Simulation summary

Calculations on a thin (11-20)-oriented layer of Al4IrNi2Rh (about 8 Å thick ({110} on the underlying cubic axes), with Co for the outermost Al) with hybrid DFT (HSE06) (remark: doubtful) yield a vacuum work function of 4.54 eV.

Calculations on a thin (111)-oriented layer of tantalum dihydride (about 10 Å thick, with Cl for the outermost H) with hybrid DFT (HSE06) yield a vacuum work function of 3.54 eV.

Calculations on a thin (100)-oriented layer of Ga5Mn2 (about 9 Å thick, with In for the outermost Ga) with DFT (PBEsol) yield a vacuum work function of 4.03 eV.

With hybrid DFT (HSE06), we obtain for tetragonal AgGaSc2(110) surface in P4/mmm (9.3 Å film) a vacuum work function of 3.79 eV.

With r2SCAN+SOC, we obtain for tetragonal Si2WZr2(100) surface in P4/mbm (10.0 Å film) a vacuum work function of 3.89 eV.

With DFT-LDA, we obtain for a thin (10-10)-oriented layer of BaGa5 (about 8 Å thick, with Au for the outermost Ga) a vacuum work function of 4.16 eV.

With optPBE-vdW, we obtain for monoclinic Al3Ni7(010) surface in C2/m (3.6 Å film) a vacuum work function of 4.82 eV.

With r2SCAN+D3(BJ)+SOC, we obtain for the (10-10) surface of Ag3In in P63/mmc (10.2 Å film) a vacuum work function of 4.29 eV.

Calculations on monoclinic Ag3Au2Zn6(100) surface in C2/m (12.5 Å film) with DFT (PBEsol) (remark: doubtful) yield a vacuum work function of 4.48 eV.

With HSE06+D3(BJ), we obtain for a sheet of TaMoS2Se2 in Pmc21 (1 layer) (remark: doubtful) a vacuum work function of 5.91 eV.

Calculations on the (100) surface of Zr8Au in I4/mmm (19.1 Å film) with HISS yield a vacuum work function of 3.41 eV.

Calculations on the (110) surface of Ti2In3 in P4/m (9.5 Å film) with r2SCAN+SOC yield a vacuum work function of 4.21 eV.

With DFT (r2SCAN), we obtain for tetragonal N3V4(100) surface in I4/mmm (10.1 Å film) a vacuum work function of 3.42 eV.

Calculations on the (010) surface of TaMoSi in Ima2 (6.0 Å film) with r2SCAN+SOC yield a vacuum work function of 4.01 eV.

With vdW-DF2, we obtain for a thin (110)-oriented layer of Mo3TaTi2 (about 9 Å thick) a vacuum work function of 4.15 eV.

Calculations on the (001) surface of HfAs in Cmcm (4.4 Å film) with BEEF-vdW yield a vacuum work function of 4.39 eV.

With hybrid DFT (HSE06), we obtain for tetragonal AuSnSrZn2(100) surface in I4mm (4.4 Å film) a vacuum work function of 3.22 eV.

With DFT (r2SCAN), we obtain for the (110) surface of Ti3Rh2Pd in P4/mmm (6.1 Å film) a vacuum work function of 4.20 eV.

With DFT-LDA, we obtain for orthorhombic GaGe3Ti2(110) surface in Amm2 (7.7 Å film) a vacuum work function of 4.52 eV.

With DFT (PBEsol), we obtain for hexagonal IrLaZn(11-20) surface in P-6m2 (6.5 Å film) a vacuum work function of 3.52 eV.

With DFT (PBEsol), we obtain for CrSi2-type niobium digermanide(0001) surface (13.5 Å film) a vacuum work function of 4.27 eV.

With DFT (r2SCAN), we obtain for the (101) surface of Mg4NiCu in P4/mcc (8.0 Å film) a vacuum work function of 3.75 eV.

With DFT (r2SCAN), we obtain for a (110) film of VO2 (about 13 Å thick, with Se for the outermost O) a vacuum work function of 5.56 eV.

Calculations on a thin (11-20)-oriented layer of Ni2Pt7 (about 7 Å thick ({211} on the underlying cubic axes), with Pd for the outermost Pt) with hybrid DFT (HSE06) (remark: doubtful) yield a vacuum work function of 4.81 eV.

With rev-vdW-DF2, we obtain for hexagonal HfSiTi(10-10) surface in P-62m (18.0 Å film) a vacuum work function of 3.94 eV.

With r2SCAN+D3(BJ), we obtain for rhombohedral SeSiY2(10-10) surface in R-3m (3.5 Å film) a vacuum work function of 4.05 eV.

With hybrid DFT (HSE06), we obtain for the (101) surface of NiAu2Zn3 in P4/mmm (8.6 Å film) a vacuum work function of 4.20 eV.

Calculations on cubic CuMgPd2(110) surface in Fm-3m (10.7 Å film) with DFT-LDA yield a vacuum work function of 4.62 eV.

Calculations on a (10-10) film of Sc3Ir2In3 (about 13 Å thick (on the ordered crystal's own axes), with Hf for the outermost Sc) with hybrid DFT (HSE06) (remark: doubtful: this k-mesh is coarse for a metal) yield a vacuum work function of 3.87 eV.

Calculations on orthorhombic Co3MoW2(110) surface in Pmm2 (4.3 Å film) with DFT (PBEsol) yield a vacuum work function of 4.85 eV.

With hybrid DFT (HSE06), we obtain for rhombohedral Ga8MgPd6(10-11) surface in R-3 (11.8 Å film) a vacuum work function of 4.46 eV.

Calculations on tetragonal AuCa4Zn(101) surface in P4/mmm (10.5 Å film) with rev-vdW-DF2 yield a vacuum work function of 2.88 eV.